Simulation summary

crystal & case & method & remark & nuclear quadrupole coupling constant C_Q of ¹⁷O [MHz] \\
\hline
amorphous InGaZnO4 & O atom (bonded to 2 In and 1 Ga; 2.54 Å from the defect) at an O vacancy (charge +2; the missing O was bonded to 2 In and 2 Zn; nearest metals Zn at 2.1 Å, In at 2.3 Å, In at 2.4 Å, Zn at 2.6 Å and Ga at 3.2 Å) & HSE06 on r2SCAN geometries & such values missed their lab check; a learned potential made the glass & 4.29 \\